Simulation summary

RPBE run on rhombohedral ordered BiIn₀.₅Ga₀.₅O₃ [R3, rhombohedral] (remark: doubtful: it includes the strain energy of another functional's geometry) finished: energy of mixing from BiInO3 and BiGaO3 in the R32 structure = -2.660 meV/atom